Q: What does PBE give for a (11-20) slab of NiRuGe4 [R-3m] (t_film = 4.1 Å)?
A: The DOS within ~0.2 eV of E_F is 0.533 states/eV per atom.

Q: What does PET-OMat-S (machine-learned potential) give for a neutral Fe-on-Si antisite (site 1 of 2) in MnFe2Co6Si3 [I4/mmm] (24-atom cell, from the pure elements)?
A: The formation energy is 1.4 eV.

Q: What does PBEsol0 give for a neutral C vacancy (site 3 of 4) in SnSi5C6 [R3] (24-atom cell)?
A: The calculated largest spacing between adjacent energy levels near the Fermi level is 1.706 eV and the calculated HOMO-LUMO gap is 0.000 eV.

Task: estimate the WC result for a two-dimensional structure of Ge4H (Br substitution at the outermost H sites).
Answer: ionization potential (IP) 5.1 eV

Q: What does PET-OMat-S (machine-learned potential) give for InNa3 [Fm-3m]?
A: The enthalpy of formation is -0.1 eV per atom.

Q: What does r²SCAN give for BiSbP2O10 [P-1] (remark: doubtful: it includes the strain energy of another functional's geometry)?
A: The enthalpy of formation is -1.8 eV per atom.

Q: What does PBE+D3(BJ) give for PtSn2Se6 [P-3m1]?
A: The calculated HOMO-LUMO gap is 0.000 eV.

Q: What does PBEsol give for a two-dimensional structure of Hf3S4Se2?
A: The ionization potential (IP) is 5.8 eV.

Q: What does r²SCAN give for a (110) slab of Sn7S2Se5 [C2/m] (t_film = 8.1 Å)?
A: The CBM depth below vacuum is 4.0 eV.

Task: estimate the PBE result for Ge substituting for Si (site 4 of 4) in TiNbSi4 [Amm2] (25% Ge).
Answer: DOS within ~0.4 eV of E_F 0.418 states/eV per atom

Q: What does LDA give for a (11-20) slab of AlBNAs [R3m] (t_film = 9.8 Å) (remark: doubtful: it includes the strain energy of another functional's geometry)?
A: The specific surface energy is 1.3 J/m^2.

Task: estimate the LDA result for a N dopant on an O site (NO) (next to 3 Cd and 1 Mg) in ZnCdMgO3 [P3m1] (site fraction 1/18).
Answer: total magnetization of the cell 1.04 μ_B and highest spin moment of any atom 0.719 μ_B